Compound, System, Method, Remark, Result
elementary step AlH(CH3)2* → Al(CH3)2* + H* on the Al termination of RuAl(100) at 22.3 nm⁻² Ru precoverage, simulation cell of 1.07 nm² in the surface plane, rev-vdW-DF2, this method missed its lab check on clean surfaces' barriers; the layer has a lower arrangement that the search missed; the program warned about an electronic state; the layer is metastable; the top lies below the separated reactants or products, transition-state energy relative to the gas-phase reactant -4.27 eV; difference in gas-referenced transition-state energy between the covered and clean surfaces (covered − clean) -3.36 eV
reaction Si2Cl6* → SiCl2SiCl3* + Cl* on Si-terminated PtSi(011) (axes b < a < c) precovered with 3.8 CH3 per nm², simulation cell of 1.58 nm² in the surface plane, RPBE//rev-vdW-DF2, DFT didn't follow the whole path, transition-state energy relative to the gas-phase reactant 1.44 eV; difference in gas-referenced transition-state energy between the covered and clean surfaces (covered − clean) 0.25 eV
"Ta(CH3)3Cl2(ads) → Ta(CH3)2Cl2(ads) + CH3(ads) on TaSi2(10-12) (Si termination, Ta precoverage 17.7 nm⁻²)", simulation cell of 1.53 nm² in the surface plane, rev-vdW-DF2, this method missed its lab check on clean surfaces' barriers; the layer has a lower arrangement that the search missed; the surface itself rearranges; the saddle is mainly another motion than the bond's breaking, transition-state energy relative to the gas-phase reactant -4.76 eV; difference in gas-referenced transition-state energy between the covered and clean surfaces (covered − clean) -3.81 eV
HCOOH* → CHOH* + O* on Cp-precovered Ir(111) (1.9 Cp/nm²), simulation cell of 1.61 nm² in the surface plane, rev-vdW-DF2, this method missed its lab check on clean surfaces' barriers; the layer has a lower arrangement that the search missed; any barrier to entering the layer is left out, transition-state energy relative to the gas-phase reactant 0.17 eV